{"formula": "Ni3Sc3SiAs2", "sg": "P-62m, hexagonal", "xc": "the RPA on formation and cohesion (on PBEsol's orbitals)", "remark": "from grey As", "formation energy E_f at the RPA level [eV atom⁻¹]": -1.00}
{"formula": "YSi2", "sg": "P6/mmm", "xc": "the RPA on formation and cohesion (on PBE's orbitals)", "formation energy E_f at the RPA level [eV atom⁻¹]": -0.51, "RPA atomization energy per atom [eV atom⁻¹]": 4.78}
{"formula": "BiY2Sb", "sg": "R-3m, rhombohedral", "xc": "the RPA on formation and cohesion (on PBEsol's orbitals)", "formation energy E_f at the RPA level [eV atom⁻¹]": -1.21, "RPA atomization energy per atom [eV atom⁻¹]": 4.52}
{"formula": "Sc2PtAl3", "sg": "R-3m", "xc": "the RPA on formation and cohesion (on PBEsol's orbitals)", "formation energy E_f at the RPA level [eV atom⁻¹]": -0.82}
{"formula": "Ba2RuH6", "sg": "Fm-3m", "xc": "the RPA on formation and cohesion (on PBE's orbitals)", "formation energy E_f at the RPA level [eV atom⁻¹]": -0.59, "RPA atomization energy per atom [eV atom⁻¹]": 3.27}
{"formula": "PtYSb", "sg": "F-43m, cubic", "xc": "the RPA on formation and cohesion (on PBEsol's orbitals)", "formation energy E_f at the RPA level [eV atom⁻¹]": -1.30}
{"formula": "HgBa2", "sg": "I4/mmm, tetragonal", "xc": "the RPA on formation and cohesion (on PBEsol's orbitals)", "formation energy E_f at the RPA level [eV atom⁻¹]": -0.40, "RPA atomization energy per atom [eV atom⁻¹]": 1.69}
{"formula": "Pd2As", "sg": "Fm-3m", "xc": "the RPA on formation and cohesion (on PBEsol's orbitals)", "remark": "from grey As", "formation energy E_f at the RPA level [eV atom⁻¹]": -0.30}
{"formula": "PtBaSi", "sg": "P213, cubic", "xc": "the RPA on formation and cohesion (on PBEsol's orbitals)", "formation energy E_f at the RPA level [eV atom⁻¹]": -0.97}
{"formula": "kotulskite (PdTe)", "sg": "P63/mmc", "xc": "the RPA on formation and cohesion (on PBEsol's orbitals)", "formation energy E_f at the RPA level [eV atom⁻¹]": -0.35, "RPA atomization energy per atom [eV atom⁻¹]": 3.19, "expt.": "formation enthalpy = -9 kcal/mol (298 K), cohesive energy = 3.24 eV per atom (heats of formation)"}
{"formula": "PdH", "sg": "F-43m, cubic", "xc": "the RPA on formation and cohesion (on PBE's orbitals)", "formation energy E_f at the RPA level [eV atom⁻¹]": -0.01, "RPA atomization energy per atom [eV atom⁻¹]": 2.96, "expt.": "PdH (Fm-3m): cohesive energy = 3.29 eV per atom"}
{"formula": "Heusler GaNi2Sc", "xc": "the RPA on formation and cohesion (on PBEsol's orbitals)", "formation energy E_f at the RPA level [eV atom⁻¹]": -0.59}